Computed values

According to transition-state theory on r2SCAN+rVV10 (no better than guessing on published processes), the initial uptake of tricarbonyl(trimethylenemethane)ruthenium after the inhibitor CF3COOH (100 Pa; a layer with a one-molecule gap in each cell wherever it stays) on bare TiN(100) vs. amorphous SiO₂ (4.1 OH nm⁻²) (precursor gas at 10 Pa) (remark: this method missed its lab check on sticking probabilities; first steps on ideal surfaces, not a film's selectivity; one patch of a glass that a learned potential made; the limits are for a further step that takes 1 s or no time; the reference surface relaxed to a lower form; the slab has a lower form; this approach missed its lab check on selectivity; uptake on TiN(100) is rough) has a lower limit of log10 of the uptake rate on TiN(100) over that on SiO2 (150 °C) of -13.6, a lower limit of log10 of the uptake rate on TiN(100) over that on SiO2 (250 °C) of -13.3, a upper limit of log10 of the uptake rate on TiN(100) over that on SiO2 (150 °C) of -2.6 and a upper limit of log10 of the uptake rate on TiN(100) over that on SiO2 (250 °C) of -0.8.